Simulation summary

- clean Mo(110) surface, MoO2Cl2 adsorbed on a full inhibitor layer of butanal (bound by butanal → C4H7O* + ½ H2; 5.9 per nm²), less one molecule per cell,, 1.54 nm² cell: r²SCAN+rVV10 (remark: the adsorbed precursor is ionized, so this holds only at about one per cell) nearest-neighbor distance from the molecule's Mo to inhibitor H 3.01 Å, height of the precursor Mo atom above the topmost heavy atom of the undisturbed layer 0.4 Å, sum of the Bader net atomic charges over the adsorbed molecule -0.50 e